First-principles data

Within r2SCAN+rVV10, initially clean NiAl(110) after adsorption of 1.1 I atoms per nm² (0.92 nm² cell) (remark: from a provisional projection) is found to have an arithmetic mean of the I-Ni ICOHP over added I atoms bonded to 2 Ni of -1.01 eV and a mean iodine–nickel bond order (ICOBI) for added iodine bound to 2 Ni of 0.19.